Simulation summary

4H-SiC(0001) slab whose top-layer Si atoms are each capped with a single F, etch step (*C)3SiF + H(g) → (*C)2SiHF + *C• (H• breaking the Si-C back bond, from the Si side), A_cell = 0.98 nm² / r²SCAN+rVV10 (remark: on the hexagonally stacked one of this polytype's two terraces; charges from the smooth valence density) / Bader charge of the reacting C atom at the transition state -2.41 e / Bader charge of the reacting Si atom at the transition state 2.80 e / Bader charge of the reacting H atom at the transition state -0.31 e
bare molybdenum (110) facet, etch step CF4(g) → CF3 (on 3 Mo) + F (on 3 Mo) (CF4 breaking its C-F bond), 1.12 nm² slab cell / r²SCAN+rVV10 / Bader charge of the reacting C atom at the transition state 2.29 e / Bader charge of the reacting F atom at the transition state -0.67 e